Simulation summary

C₂₈H₁₀F₈Se₄ in P2₁/c, at the lattice parameters of C₂₈H₁₀F₈S₄ / r2SCAN+D3(BJ)+SOC (remark: doubtful) / hole mass (harmonic mean over directions) 1.679 m_e
K₂SrO₂ in P3̄m1 / DFT (PBEsol) / formation energy -1.71 eV/atom
TiSnS₄ in I4̄ / GLLB-SC / calculated smallest direct gap 2.312 eV
Rb₂PuCl₆ in P3̄m1 / HSE06 hybrid DFT / net magnetic moment 0.44 μB/atom
K3Rb3H4F2 in C2 / HSE12s / calculated smallest direct gap 4.764 eV / hole mass (harmonic mean over directions) 1.508 m_e
InB2P2Sb in P3m1 / DFT (PBEsol) / formation energy 0.23 eV/atom
Ca2LaInS4 in P2/m, -1.2% biaxial strain in the (001) plane / r2SCAN meta-GGA / longest distance from In to its first shell of neighbours 3.080 Å / strain normal to the (001) plane 1.149 %
In3P2As in P-4m2, P-4m2 order with 22% unlike pairs / HSE06 hybrid DFT / density 5.017 g/cm³ / mean distance to the nearest neighbour 2.579 Å / lattice constant a 4.219 Å / lattice constant c 17.90 Å
Ir₃Ni₂Cu in P3m1 / DFT (PBEsol) / formation energy 0.09 eV/atom
Mg3CdF8 in Cmmm / DFT (PBEsol) (remark: doubtful) / hole mass (harmonic mean over directions) 1.565 m_e
InGa₆P₅As₂ in R3m / HSE06 hybrid DFT / calculated band gap 1.28 eV
Sc₃CuAu in P2/m / DFT (PBEsol) (remark: without LO-TO splitting) / highest zone-center phonon frequency 252 cm-1
SnPSe in Pnna / HSE06 hybrid DFT / calculated smallest direct gap 2.130 eV
SC16 gallium arsenide in Pa3̄ / HISS / calculated smallest direct gap 0.336 eV; vs experiment: GaAs (sphalerite, F-43m): band gap = 1.43 eV (at Γ)
CH₂ClI in Pna2₁, (001) plane strained biaxially by +1%, remaining dimensions unchanged / rVV10 / hole mass (harmonic mean over directions) 2.780 m_e / energy relative to the unstrained cell 0.278 meV/atom / mean in-plane stress, positive in tension 0.225 GPa
Ru₂Ni₉As in P4/mmm / DFT (PBEsol) / formation energy 0.04 eV/atom
Ti3Pd3Si2Ge in P-6 / DFT-LDA / formation energy -0.85 eV/atom
PbCdF₄ in P4/mmm, under 15 GPa pressure / HSE06 hybrid DFT / mean electron effective mass 0.45 m_e
CoPt₆In in P4/mmm, -0.5% isotropic strain within the (001) plane / DFT (PBEsol) (remark: not the ground state) / energy relative to the unstrained cell 0.566 meV/atom / mean in-plane stress, positive in tension -1.382 GPa
SrIr₂In₉ in P6/mmm / r2SCAN meta-GGA / formation energy -0.34 eV/atom
Sr₄CuAg₃Zn₂ in Cm / r2SCAN meta-GGA / lattice constant a 7.644 Å / lattice constant b 9.652 Å / lattice constant c 7.623 Å / density 5.406 g/cm³ / mean distance to the nearest neighbour 2.841 Å / β of the conventional cell 108.5 °
GaIn₅P₃Sb₃ in Pmm2 / SevenNet-l3i5 (machine-learned potential) / volume 30.1 Å³/atom
Mn₅Co₆Cd in Cmmm / BEEF-vdW / density of states within about 0.4 eV of the Fermi level 0.873 states/eV per atom / spin polarisation near the Fermi level 51.06 % / largest spin moment on one atom 3.014 μB
SiO₂ (silica) in I4₁/amd, under uniaxial strain of -1% in the [100] direction / DD-RSH-CAM / calculated band gap 11.81 eV; vs experiment: unstrained SiO2 (amorphous, fused silica): band gap = 9.0 eV (298 K)